Computed values

Crystal; Symmetry; Case; Method; Remark; Result
Nb4W5Mo; P4/mmm; -; v2-sregTM; -; mean density of states in a window of roughly ±0.2 eV centred on EF 0.512 states/eV per atom
Li2InGa4; C2/m; -; PET-MAD-S 1.6 (machine-learned potential); doubtful: it relaxed to a cell whose proportions differ from the given one's by over 8%; lowest optical-branch frequency at the BZ center (negative for an imaginary mode) 22.47 cm-1
BaRu3Cu2; P6/mmm; -; PBEsol+SOC; -; mean density of states in a window of roughly ±0.2 eV centred on EF 1.193 states/eV per atom
NiWO4; P2/c; -; hybrid DFT (HSE06); not the ground state; net spin moment 0.33 μ_B/atom
SrLa2Ag3Au3; P-62m; -; WC; -; mean density of states in a window of roughly ±0.2 eV centred on EF 0.678 states/eV per atom
Pt7Ir; Fm-3m; -; SevenNet-l3i5 (machine-learned potential); -; V/N 15.6 Å3/atom
GePb5C5Sn; Pmm2; -; DFT (r2SCAN); -; V/N 20.2 Å3/atom
Co5Ag3; Pmm2; fixed Co5Pd3 cell; DFT-PBEsol; -; net spin moment 1.01 μ_B/atom
Rh3IrAl4; P4/mmm; biaxial ε∥ = +2%, (110) plane; hybrid DFT (HSE06); -; calculated energy gap 0.00 eV
Ta8Ni; I4/mmm; -; EAM (force field); -; bulk modulus K 170 GPa
KO; Cmce; uniaxial [100] strain of +1.5%, laterally clamped; PET-MAD-S 1.6+D3(BJ) (machine-learned potential); -; "strain energy per atom 0.965 meV/atom; applied uniaxial stress (σ > 0 for tension) 1.109 GPa"
PbSn2ZnSe4; P4mm; -; DFT (r2SCAN); -; formation energy from the elements -0.44 eV per atom